DFT results

1. polar o-HfO2 (011) (bulk Pmn2_1, free-standing slab, 5 cation layers), indexed on a 3.4 × 5.1 × 3.8 Å cell, with 2 H2O taken up on each face per 43 Å² cell, faces named by its polarization as cut: r2SCAN+rVV10 (remark: not checked against measurements; the film left that phase as it relaxed, and what it became depends on the search; sensitive to the arrangement of H) vacuum level of the positively polarized surface relative to the negatively polarized surface 0.40 eV